Simulation summary

Compound	System	Method	Remark	Result
Si(100)-(2×1), with one Cl on each dimer atom	etch step Cl2(g) → Cl (near the surface, with no covalent bond to it) + Cl (on a further Si), with none of the surface's bonds parted (the first reaction of Cl2 near the Si-Ge back bond of (*Ge)SiCl3; once the site has reacted with 2 Cl2; Ge in place of three of the site's Si neighbours), 1.18 nm² cell	rev-vdW-DF2//r²SCAN+rVV10	not checked against measurements; includes the strain of a crowded layer	energy of adsorption before the reaction step (negative if bound) -0.19 eV
SiO2(101) (α-cristobalite, 4.9 F/nm²)	etch step (*O)2SiF2 + HCl(g) → (*O)SiClF2 + *OH (HCl breaking the Si-O back bond; once the site has reacted with 1 HF), 1.63 nm² cell	RPBE//r²SCAN+rVV10	not checked against measurements	energy change on adsorption of the intact reactant (negative if bound) 0.11 eV; product energy relative to the separated reactants 0.78 eV; relative energy of the product at the best site found (separated reactants as zero) 0.19 eV